According to r2SCAN+U, BaC₂CoO₆ in No. 2 has a bulk modulus B of 79 GPa.
At the r²SCAN level, FeGe₂Sr in No. 11 shows a mean atomic volume of 21.0 A^3/atom.
At the r²SCAN level, C₂RhSeTi₄ in No. 187 shows a number of 3d electrons per titanium atom in filled states of 2.8, an occupied Ti 3d band center relative to the Fermi level of -2.84 eV, a number of 4d electrons per rhodium atom in filled states of 8.4, an occupied Rh 4d band center relative to the Fermi level of -2.69 eV, a number of 2p electrons per carbon atom in filled states of 3.4 and an occupied C 2p band center relative to the Fermi level of -3.64 eV.
According to r2SCAN+rVV10, La₆Sb₂SeTe₃ in No. 12 has a number of 5d electrons per lanthanum atom in filled states of 2.1, an occupied La 5d band center relative to the Fermi level of -2.96 eV, a number of 4f electrons per lanthanum atom in filled states of 0.2, an occupied La 4f band center relative to the Fermi level of -2.06 eV, a number of 5s electrons per antimony atom in filled states of 1.5 and an occupied Sb 5s band center relative to the Fermi level of -9.36 eV.
According to r²SCAN, HfNa₂S₃ in No. 12 has a formation energy of -1.72 eV/atom.
According to r²SCAN, Ag₄Mg₆Y in No. 187 has a mean atomic volume of 20.9 A^3/atom.
According to r²SCAN, ScW2Al4 in I4/mmm has a mean atomic volume of 16.5 A^3/atom.
According to r²SCAN, Mg2Zn16Ga in R3m has an average Bader charge of Mg of 1.60 e, an average Bader charge of Zn of -0.19 e and an average Bader charge of Ga of -0.22 e.
At the GW (G0W0@r2SCAN) level, pyrochlore Ge₂In₂O₇ shows a calculated minimum direct energy gap of 3.53 eV, a Z factor at the valence band edge of 0.77, a Z factor at the conduction band edge of 0.84, a calculated Eg (with SOC) of 3.44 eV and a calculated smallest direct gap including spin–orbit coupling (SOC) of 3.52 eV. In experiments on Ge2In2O7 (C2/m), the band gap is 4.43 eV.
According to r²SCAN, La2Cu7Al12 in P-3 has a g(EF) of 0.31 per eV per atom.
At the r2SCAN+U level, Cu₂F₆Pb in No. 12 shows a number of 2p electrons per fluorine atom in filled states of 5.7 and a barycentre of the filled part of the F 2p band referenced to the valence band edge Ev of -3.23 eV.
According to HSE, C₁₀H₁₆N₄O₈P₂ in No. 2 has a calculated band gap Eg of 2.89 eV.